First-principles data

Crystal, Symmetry, System, Functional, Remark, Result
LuScSi2O7, C2, +3% biaxial strain in the (001) plane, GGA-PBEsol, -, strain energy 14.42 meV per atom; mean in-plane stress σ∥ (positive = tensile) 6.521 GPa
ordered Sn₀.₁Si₀.₄Ge₀.₅, #160, -0.8% uniaxial strain along [0001], GFN1-xTB (tight binding), -, strain energy 0.527 meV per atom; applied uniaxial stress (σ > 0 for tension) -0.899 GPa
MnFeCo₃Ni₃, #99, "+2% uniaxial strain along [110], other dimensions held", PET-OMat-S (machine-learned potential), -, strain energy 3.970 meV per atom; applied uniaxial stress (σ > 0 for tension) 5.530 GPa
K₂TaNbO₆, #123, +2.4% uniaxial strain along [001], r²SCAN, -, strain energy 8.782 meV per atom; applied uniaxial stress (σ > 0 for tension) 8.872 GPa
Ta2Nb3MoC6, P3m1, -2% biaxial strain in the (11-20) plane, PET-OMat-S (machine-learned potential), -, strain energy 15.97 meV per atom; mean in-plane stress σ∥ (positive = tensile) -11.68 GPa
Fe₂Pt₃Ni₃, #99, -2% biaxial strain in the (001) plane, PET-OMat-S (machine-learned potential), -, strain energy 7.638 meV per atom; mean in-plane stress σ∥ (positive = tensile) -4.440 GPa
MnSeTe, #14, +1.2% uniaxial strain along [001], PET-OMat-S (machine-learned potential), -, strain energy 1.310 meV per atom; applied uniaxial stress (σ > 0 for tension) 1.715 GPa
WMoS₃Se, -, "free-standing 2D crystal, +1.6% uniaxial strain in its plane, at right angles to a shortest lattice vector", Stillinger-Weber (force field), -, strain energy 2.478 meV per atom; 2D uniaxial stress σ (positive in tension) 1.695 N/m
berthierite (FeSb₂S₄), -, -0.8% uniaxial strain along [100], PET-OMat-S (machine-learned potential), -, strain energy 0.201 meV per atom; applied uniaxial stress (σ > 0 for tension) -0.405 GPa
ZrPtSi, #62, +5.4% shear strain between [001] and [010], GGA-PBE, -, strain energy 16.63 meV per atom; shear stress component 5.951 GPa
normal spinel manganese gallium oxide, -, -3% uniaxial strain along [110], MACE-MPA-0+D3(BJ) (machine-learned potential), -, strain energy 5.191 meV per atom; applied uniaxial stress (σ > 0 for tension) -5.029 GPa
lead metastannate, #38, "+2.25% biaxial strain in the (010) plane, other dimensions held", PET-MAD-S 1.6 (machine-learned potential), -, strain energy 13.18 meV per atom; mean in-plane stress σ∥ (positive = tensile) 6.351 GPa
ordered Si₀.₅Ge₀.₅, #187, +2% uniaxial strain along [11-20], PET-OMat-S (machine-learned potential), -, strain energy 3.304 meV per atom; applied uniaxial stress (σ > 0 for tension) 2.450 GPa
wurtzite magnesium telluride, -, -1% biaxial strain in the (0001) plane, PET-OMat-S (machine-learned potential), -, strain energy 1.348 meV per atom; mean in-plane stress σ∥ (positive = tensile) -0.632 GPa
Ga₈P₃NAs₄, #160, +1.5% biaxial strain in the (0001) plane, PBEsol+D3, doubtful: it includes the strain energy of another functional's geometry, strain energy 0.061 meV per atom
CsO₃Cl, #160, +0.75% biaxial strain in the (11-20) plane, GGA-PBE, -, strain energy -0.047 meV per atom; mean in-plane stress σ∥ (positive = tensile) 0.144 GPa
ordered InP₀.₂As₀.₈, #82, +1% biaxial strain in the (001) plane, SevenNet-0 (machine-learned potential), -, strain energy 1.074 meV per atom; mean in-plane stress σ∥ (positive = tensile) 0.585 GPa
Ni₃Cu₃Sn₂, #25, "+1% biaxial strain in the (001) plane, other dimensions held", MACE-MPA-0 (machine-learned potential), -, strain energy 2.449 meV per atom; mean in-plane stress σ∥ (positive = tensile) 2.804 GPa
In₆As₃SbP₂, #157, "-3% uniaxial strain along [0001], other dimensions held", GGA-PBEsol, -, strain energy 8.714 meV per atom; applied uniaxial stress (σ > 0 for tension) -3.405 GPa
GaAlSb2, R3m, -3% uniaxial strain along [11-20], PET-OMat-S (machine-learned potential), -, strain energy 6.998 meV per atom; applied uniaxial stress (σ > 0 for tension) -2.473 GPa
hcp technetium, -, "+2.4% uniaxial strain along [1-100], other dimensions held", r²SCAN, doubtful, strain energy 11.16 meV per atom
SmRuSi, #129, +1.6% biaxial strain in the (001) plane, MACE-MPA-0 (machine-learned potential), -, strain energy 6.622 meV per atom; mean in-plane stress σ∥ (positive = tensile) 3.288 GPa
Ta₆CN₂, #12, -2.4% biaxial strain in the (001) plane, PET-OMat-S (machine-learned potential), -, strain energy 16.86 meV per atom; mean in-plane stress σ∥ (positive = tensile) -8.811 GPa
Nb2ZrMoO8, Pmm2, +1.5% uniaxial strain along [010], MACE-MPA-0 (machine-learned potential), -, strain energy 1.192 meV per atom; applied uniaxial stress (σ > 0 for tension) 2.289 GPa
α-quartz GeO2, P3221, +0.75% uniaxial strain along [1-100], GGA-PBEsol, -, strain energy 0.049 meV per atom; applied uniaxial stress (σ > 0 for tension) 0.339 GPa
CoNiGeSi, #31, "-3.6% biaxial strain in the (001) plane, other dimensions held", PET-OMat-S (machine-learned potential), -, strain energy 42.87 meV per atom; mean in-plane stress σ∥ (positive = tensile) -16.41 GPa
zinc-blende ZnS, F-43m, +1.5% biaxial strain in the (001) plane, PBE+D3(BJ), -, strain energy 1.799 meV per atom; mean in-plane stress σ∥ (positive = tensile) 1.263 GPa
ordered Ge₀.₅Si₀.₅O₂, #4, "+3% biaxial strain in the (001) plane, other dimensions held", PET-MAD-S 1.6 (machine-learned potential), -, strain energy 4.028 meV per atom; mean in-plane stress σ∥ (positive = tensile) 1.440 GPa
ordered Sn₀.₂Si₀.₃Ge₀.₅, #119, +1.2% biaxial strain in the (001) plane, vdW-DF, doubtful, strain energy 2.276 meV per atom
Zr₂TiGeO₈, #8, -3.6% biaxial strain in the (010) plane, rigid-ion Morse (force field), doubtful: it relaxed to a cell whose proportions differ from the given one's by over 8%, strain energy 52.96 meV per atom; mean in-plane stress σ∥ (positive = tensile) -19.91 GPa
ordered In₀.₅Al₀.₅N, #156, -1% biaxial strain in the (10-10) plane, PET-MAD-S 1.6 (machine-learned potential), -, strain energy 2.657 meV per atom; mean in-plane stress σ∥ (positive = tensile) -3.373 GPa
Ti₃HfCN₃, #160, +1% biaxial strain in the (0001) plane, GFN1-xTB (tight binding), -, strain energy 3.079 meV per atom; mean in-plane stress σ∥ (positive = tensile) 3.889 GPa